According to HSE06, substitutional carbon on the nitrogen site (next to 1 Hf and 5 Ti) in HfZr₂Ti₅N₄ (space group Pmm2, no. 25) (on 1 of 12 sublattice sites) has an average DOS within approximately ±0.4 eV of the Fermi level of 0.362 states/eV per atom. At the GGA-PBEsol level, a neutral V vacancy (14-fold site) in V6Ni7 (space group R-3m) (52-atom cell, Ni-rich) shows a formation energy E_f of 2.18 eV. At the HSE06 level, substitutional platinum on the silver site in AgGeTaO₅ (space group C2/c, no. 15) (on 1 of 4 sublattice sites) shows a theoretical maximum gap around the Fermi energy of 2.089 eV, a theoretical energy separation between the highest filled and lowest empty states of 2.089 eV, a net spin magnetisation per cell of 1 μB and a largest atomic spin magnetic moment of 0.697 μB. According to PET-OMat-S (machine-learned potential), MnNi₅Zn₆ (space group Immm, no. 71) has an atomic volume of 12.3 Å³/atom. According to GGA-PBEsol, a neutral Se vacancy in Hf6FeSe2 (space group P31m) (27-atom cell, from the pure elements) has a formation energy E_f of 4.20 eV. According to r²SCAN, Zn₂CuAl₂Te₆ (space group P1, no. 1) has a formation enthalpy of -0.44 eV per atom. At the mTASK level, P substituting for O (site 1 of 2) in La2PbTiO6 (space group R3) (1 in 24) shows a net spin magnetisation per cell of 1 μB and a largest atomic spin magnetic moment of 0.245 μB. At the GGA-PBEsol level, HfV₂B₆ (space group P6/mmm, no. 191) shows a lowest optical phonon frequency at Γ (imaginary shown as negative) of 241.8 1/cm. At the HSE06 level, the Sc₃Rh₂In₃(101̄0) surface (space group P6̄2m, no. 189) (film 6.4 angstroms in thickness) shows an average DOS within approximately ±0.2 eV of the Fermi level of 0.643 states/eV per atom. At the r²SCAN level, the Sc₆AsS₅(010) surface (space group C2/m, no. 12) (film 5.5 angstroms in thickness) shows a mean nearest-neighbor separation of 2.541 Å, a vertical distance between the film's topmost and bottommost nuclei of 3.802 Å and a separation of the closest pair of atoms of 2.439 Å. At the HSE06 level, the Cd₄HgSe₂Te₃(010) surface (space group R3m, no. 160) (film 4.5 angstroms in thickness) shows an IP of 5.91 eV. At the r²SCAN level, substitutional manganese on the molybdenum site (site 1 of 2) in δ-molybdenum mononitride (space group P6₃mc, no. 186) (on 1 of 16 sublattice sites) shows a unit cell dimension a of 5.720 Å, a lattice parameter c of 5.607 Å, an average distance from the dopant site to its 6 nearest neighbors of 2.124 Å and a change in cell volume per atom of -1.139 %. At the optPBE-vdW level, substitutional tungsten on the titanium site in TiRh₂Sn (space group I4/mmm, no. 139) (on 1 of 8 sublattice sites) shows an average DOS within approximately ±0.4 eV of the Fermi level of 0.642 states/eV per atom. Experimentally, undoped ZnO (P63mc) has a band gap of 3.37 eV (300 K). According to r2SCAN+rVV10, substitutional cobalt on the zinc site in ZnO (zinc(II) oxide) (on 1 of 24 sublattice sites) has a theoretical maximum gap around the Fermi energy of 0.938 eV and a theoretical energy separation between the highest filled and lowest empty states of 0.050 eV. At the HSE06 level, a neutral bismuth vacancy in Sc₅Bi₄Te (space group I4/m, no. 87) (30-atom supercell, referenced to the pure elements) (remark: doubtful: it includes the strain energy of another functional's geometry) shows a formation energy E_f of 3.34 eV. At the GGA-PBEsol level, a neutral lithium interstitial in MgSn₂HgTe₄ (space group P2/m, no. 10) (32-atom supercell, referenced to the pure elements) shows a formation energy E_f of -0.75 eV. At the GGA-PBEsol level, CaAuAl (space group P4/nmm) shows a lowest optical phonon frequency at Γ (imaginary shown as negative) of 66.81 1/cm. At the GGA-PBEsol level, IrO2 (space group Pa-3) shows an average DOS within approximately ±0.4 eV of the Fermi level of 0.618 states/eV per atom. According to r²SCAN, substitutional rhenium on the niobium site in A15 triniobium germanide (on 1 of 24 sublattice sites) has a unit cell dimension a of 5.132 Å, an average distance from the dopant site to its 14 nearest neighbors of 2.957 Å and a change in cell volume per atom of -0.869 %. At the r²SCAN level, BaPt₂CuAu₂ (space group Cccm, no. 66) shows a K0 of 116 GPa. At the rev-vdW-DF2 level, a neutral Co-on-Fe antisite in BaFeCoP2 (space group I-4m2) (25-atom cell) shows an average DOS within approximately ±0.4 eV of the Fermi level of 0.643 states/eV per atom. At the GGA-PBEsol level, substitutional zinc on the aluminum site (11-fold site) in Fe₅Al₈ (space group I4̄3m, no. 217) (on 1 of 16 sublattice sites) shows a substitution energy of 0.23 eV. According to r²SCAN, Bi substituting for Te (site 2 of 3) in HgZn5Se3Te3 (space group Cm) (1 in 9) (remark: doubtful) has a substitution energy of 2.14 eV. At the GGA-PBEsol level, the RhPdZnGa(110) surface (space group F4̄3m, no. 216) (film 17.0 angstroms in thickness) shows a work function of 4.95 eV.